Calculated properties

formula & case & theory & remark & result \\
\hline
isolated neutral Si–Sr diatomic system & lowest electronic state found, positive when Sr carries the partial positive charge & scalar-relativistic r²SCAN & - & dipole moment function μ(R) at R = 0.5 Å 1.85 D; dipole moment function μ(R) at R = 0.6 Å 3.75 D; dipole moment function μ(R) at R = 0.7 Å 4.62 D; dipole moment function μ(R) at R = 0.8 Å 4.97 D; dipole moment function μ(R) at R = 0.9 Å 4.37 D; dipole moment function μ(R) at R = 1 Å 4.24 D \\
gaseous Al(NH2NH)(CH3)Cl & - & ωB97X-D3(BJ) & - & electric dipole magnitude 3.46 D \\
isolated neutral Al–Se diatomic system & lowest electronic state found, positive when Se carries the partial positive charge & scalar-relativistic r²SCAN & the basis may hold a barely bound electron too tightly & dipole moment function μ(R) at R = 0.6 Å 2.28 D \\
isolated neutral Ir–Pt diatomic system & lowest electronic state found, positive when Pt carries the partial positive charge & scalar-relativistic r²SCAN & - & dipole moment function μ(R) at R = 1.6 Å -0.05 D; dipole moment function μ(R) at R = 1.8 Å 0.06 D; dipole moment function μ(R) at R = 2 Å -0.07 D; dipole moment function μ(R) at R = 2.2 Å -0.50 D \\
gaseous Ir(OMe)3 & name: trimethoxoiridium & ωB97M-V without VV10//ωB97X-D3(BJ) & - & permanent dipole moment (PDM) 3.73 D \\
gaseous Ti(C5Me5) & name: (pentamethylcyclopentadienyl)titanium & ωB97M-V without VV10//ωB97X-D3(BJ) & a ground state's spin is unsure & permanent dipole moment (PDM) 2.19 D \\
gaseous GeMe3(CH2Ph) & name: (benzyl)trimethylgermane & ωB97M-V without VV10//ωB97X-D3(BJ) & - & permanent dipole moment (PDM) 0.65 D \\
gaseous SbH(NHMe)2 & name: hydridobis(methylamido)antimony & ωB97M-V without VV10//ωB97X-D3(BJ) & - & permanent dipole moment (PDM) 1.35 D \\
isolated neutral Be–Ga diatomic system & lowest electronic state found, positive when Ga carries the partial positive charge & scalar-relativistic r²SCAN & - & dipole moment function μ(R) at R = 0.35 Å -1.38 D; dipole moment function μ(R) at R = 0.4 Å -1.70 D; dipole moment function μ(R) at R = 0.45 Å -2.00 D; dipole moment function μ(R) at R = 0.5 Å -2.06 D; dipole moment function μ(R) at R = 0.6 Å -1.29 D; dipole moment function μ(R) at R = 0.7 Å 0.36 D \\
gaseous IrH(acac)Cl & acac: acetylacetonate & ωB97X-D3(BJ) & - & electric dipole magnitude 6.72 D \\
gaseous Se(NCO)2 & - & PBE0-D3(BJ) & - & dipole moment of the molecule, μ 1.74 D; energy of the highest-lying occupied molecular orbital -7.04 eV; calculated HOMO–LUMO gap 5.04 eV; zero-point correction 69.3 kJ/mol; standard absolute molar entropy, 298 K 376 J/(mol K); harmonic frequency of the mode with the highest IR intensity 2290 cm-1 \\
gaseous Li(mmp) & mmp: 1-methoxy-2-methyl-2-propoxo & PBE0-D3(BJ) & - & dipole moment of the molecule, μ 5.58 D; energy of the highest-lying occupied molecular orbital -5.46 eV; calculated HOMO–LUMO gap 4.80 eV; zero-point correction 417.9 kJ/mol; standard absolute molar entropy, 298 K 392 J/(mol K); harmonic frequency of the mode with the highest IR intensity 1151 cm-1 \\
isolated neutral Li–Ru diatomic system & lowest electronic state found, positive when Ru carries the partial positive charge & scalar-relativistic r²SCAN & - & dipole moment function μ(R) at R = 0.8 Å 2.69 D; dipole moment function μ(R) at R = 0.9 Å 2.42 D; dipole moment function μ(R) at R = 1 Å 2.06 D; dipole moment function μ(R) at R = 1.1 Å 1.64 D; dipole moment function μ(R) at R = 1.2 Å 1.21 D; dipole moment function μ(R) at R = 1.3 Å 0.68 D \\
isolated neutral Zr–Pb diatomic system & lowest electronic state found, positive when Pb carries the partial positive charge & scalar-relativistic r²SCAN & - & dipole moment function μ(R) at R = 0.8 Å -5.12 D; dipole moment function μ(R) at R = 0.9 Å -5.26 D; dipole moment function μ(R) at R = 1 Å -5.71 D; dipole moment function μ(R) at R = 1.1 Å -6.19 D; dipole moment function μ(R) at R = 1.2 Å -6.44 D; dipole moment function μ(R) at R = 1.3 Å -6.34 D \\
gaseous PdF3 & name: palladium trifluoride & ωB97M-V without VV10//ωB97X-D3(BJ) & - & permanent dipole moment (PDM) 2.94 D \\
gaseous SiF & - & PBE0-D3(BJ) & - & dipole moment of the molecule, μ 0.84 D; energy of the highest-lying occupied molecular orbital -5.03 eV; calculated HOMO–LUMO gap 2.22 eV; zero-point correction 5.0 kJ/mol; standard absolute molar entropy, 298 K 226 J/(mol K); harmonic frequency of the mode with the highest IR intensity 842 cm-1 \\
gaseous ZnMe(GeH3) & name: (germyl)(methyl)zinc & ωB97M-V without VV10//ωB97X-D3(BJ) & - & permanent dipole moment (PDM) 1.14 D \\
gaseous W(Si(OSiH3)3)F5 & - & ωB97X-D3(BJ) & - & electric dipole magnitude 1.45 D \\
gaseous CO2 & name: carbon dioxide & ωB97M-V without VV10//ωB97X-D3(BJ) & - & permanent dipole moment (PDM) 0.00 D \\
gaseous FeCl(CO) & name: carbonylchloroiron & ωB97M-V without VV10//ωB97X-D3(BJ) & - & permanent dipole moment (PDM) 3.39 D \\
gaseous Pt(acac)Cl & acac: acetylacetonate & ωB97X-D3(BJ) & - & electric dipole magnitude 5.16 D \\
gaseous ReO3Br & name: bromotrioxorhenium & ωB97M-V without VV10//ωB97X-D3(BJ) & - & permanent dipole moment (PDM) 2.00 D \\
an isolated pair of neutral Cl and Nb atoms & lowest electronic state found, positive if the Nb end is positive & scalar-relativistic r²SCAN & - & dipole moment function μ(R) at R = 1.2 Å -0.16 D; dipole moment function μ(R) at R = 1.3 Å -0.18 D; dipole moment function μ(R) at R = 1.4 Å 0.27 D; dipole moment function μ(R) at R = 1.5 Å 0.50 D; dipole moment function μ(R) at R = 1.6 Å 0.64 D; dipole moment function μ(R) at R = 1.8 Å 1.07 D \\
gaseous Zr(OMe)3 & name: trimethoxozirconium & ωB97M-V without VV10//ωB97X-D3(BJ) & - & permanent dipole moment (PDM) 0.01 D \\